First-principles data

When W2MoN3 (space group P-6m2) (+2% biaxial strain in the (0001) plane, other dimensions held) is calculated with PET-MAD-S 1.6 (machine-learned potential), the lowest optical phonon at the zone centre (negative if imaginary) is 56.82 cm⁻¹.
We ran PET-OMat-S (machine-learned potential) on Ir2RhAl3 (space group P4/mmm, #123) and found that its lowest optical phonon at the zone centre (negative if imaginary) is 90.33 cm⁻¹.
When cubic CaZrO3 (space group Pm-3m) is calculated with DFT (r2SCAN) (remark: doubtful), the lowest optical phonon at the zone centre (negative if imaginary) is -172.6 cm⁻¹.
We ran PBE+D3(BJ) on In3P2Sb (space group Imm2, #44) and found that its lowest optical phonon at the zone centre (negative if imaginary) is 44.59 cm⁻¹.
When CdHgSSe (space group R3m, #160) is calculated with DFT-PBEsol, the lowest optical phonon at the zone centre (negative if imaginary) is 28.06 cm⁻¹.
When niobium phosphide (NbP) (space group I41md, #109) (biaxial ε_∥ = +0.8%, (001) plane) is calculated with DFT-PBEsol, the lowest optical phonon at the zone centre (negative if imaginary) is 183.1 cm⁻¹.
When hafnium monosilicide (HfSi) (space group Cmmm, #65) (cell parameters taken from TiSi) is calculated with WC, the lowest optical phonon at the zone centre (negative if imaginary) is 168.6 cm⁻¹.
We ran MACE-MPA-0 (machine-learned potential) on Hg3SSeTe (space group P3m1, #156) and found that its lowest optical phonon at the zone centre (negative if imaginary) is 21.31 cm⁻¹.
When CdHg2SeTe2 (space group P3m1, #156) is calculated with DFT (r2SCAN), the lowest optical phonon at the zone centre (negative if imaginary) is 19.92 cm⁻¹.
When a two-dimensional crystal of cadmium bromide (CdBr2) is calculated with PBEsol+D3, the lowest optical phonon at the zone centre (negative if imaginary) is 80.79 cm⁻¹.
We ran DFT (LDA) on AlB2-type tantalum diboride and found that its lowest optical phonon at the zone centre (negative if imaginary) is 417.5 cm⁻¹.
We ran revPBE+D3(BJ) on TlPbBr3 (space group Pm-3m, #221) and found that its lowest optical phonon at the zone centre (negative if imaginary) is -37.86 cm⁻¹.
When RuCoNiSi6 (space group I4mm) is calculated with PET-OMat-S (machine-learned potential), the lowest optical phonon at the zone centre (negative if imaginary) is 116.4 cm⁻¹.
We ran PET-OMat-S+D3(BJ) (machine-learned potential) on a sheet of SnS2 (+1.5% biaxial strain in its plane) and found that its lowest optical phonon at the zone centre (negative if imaginary) is 190.0 cm⁻¹.
We ran DFT (r2SCAN) on TaAl (space group P4/mmm, #123) and found that its lowest optical phonon at the zone centre (negative if imaginary) is 225.5 cm⁻¹.
We ran DFT-PBE on tetragonal molybdenum digermanide ((001)-plane biaxial strain: +1%, cell clamped out of plane) and found that its lowest optical phonon at the zone centre (negative if imaginary) is 174.8 cm⁻¹.